DFT results

Calculations on La on Bi's site in rhombohedral Bi2Te3 [R-3m] with DFT-HSE06 yield a dNN(La–Te) at q = 0 of 3.20 Å and an off-center displacement of La (charge state 0) of 0.08 Å.